DFT results

formula, symmetry, theory, result
Sc2MnC3, Pbam, DFT (r2SCAN), Sc 3d electron count per atom (filled states) 1.8; mean energy of the filled scandium 3d states measured from the Fermi level -3.20 eV; Mn 3d electron count per atom (filled states) 5.6; mean energy of the filled manganese 3d states measured from the Fermi level -2.75 eV; C 2p electron count per atom (filled states) 3.4; mean energy of the filled carbon 2p states measured from the Fermi level -4.09 eV
AlFeSr₂O₆, Fm3̄m, r²SCAN+U, Fe 3d electron count per atom (filled states) 5.6; mean energy of the filled iron 3d states measured from the Fermi level -5.93 eV; Al 3p electron count per atom (filled states) 0.6; mean energy of the filled aluminum 3p states measured from the Fermi level -4.41 eV; O 2p electron count per atom (filled states) 5.1; mean energy of the filled oxygen 2p states measured from the Fermi level -2.53 eV
WLiCs₂F₆, Pmmn, r²SCAN+U, "Cs 5p electron count per atom (filled states) 5.9; cesium 5p band centre (filled states only, valence band top at zero) -7.62 eV; W 5d electron count per atom (filled states) 3.8; tungsten 5d band centre (filled states only, valence band top at zero) -2.42 eV; F 2p electron count per atom (filled states) 5.7; fluorine 2p band centre (filled states only, valence band top at zero) -4.69 eV"
C₁₄H₁₉NO, P2₁, r²SCAN+rVV10, "C 2p electron count per atom (filled states) 2.9; carbon 2p band centre (filled states only, valence band top at zero) -4.49 eV; H 1s electron count per atom (filled states) 0.7; hydrogen 1s band centre (filled states only, valence band top at zero) -4.71 eV; O 2p electron count per atom (filled states) 4.6; oxygen 2p band centre (filled states only, valence band top at zero) -3.37 eV"
Au6GaAl3, P21/m, DFT (r2SCAN), Au 5d electron count per atom (filled states) 9.6; mean energy of the filled gold 5d states measured from the Fermi level -5.25 eV; Ga 4s electron count per atom (filled states) 1.4; mean energy of the filled gallium 4s states measured from the Fermi level -6.43 eV; Ga 4p electron count per atom (filled states) 2.3; mean energy of the filled gallium 4p states measured from the Fermi level -4.28 eV
Pt₁₅VMg₄, P4/mmm, DFT (r2SCAN), V 3d electron count per atom (filled states) 3.8; mean energy of the filled vanadium 3d states measured from the Fermi level -2.47 eV; Pt 5d electron count per atom (filled states) 9.0; mean energy of the filled platinum 5d states measured from the Fermi level -3.45 eV
Rb5PuO4, P-1, r²SCAN+rVV10, "O 2p electron count per atom (filled states) 5.0; oxygen 2p band centre (filled states only, valence band top at zero) -2.73 eV"
In₂CaAs, Amm2, r²SCAN+rVV10, In 5s electron count per atom (filled states) 1.3; mean energy of the filled indium 5s states measured from the Fermi level -5.18 eV; In 5p electron count per atom (filled states) 1.9; As 4s electron count per atom (filled states) 1.7; mean energy of the filled arsenic 4s states measured from the Fermi level -10.77 eV; As 4p electron count per atom (filled states) 4.2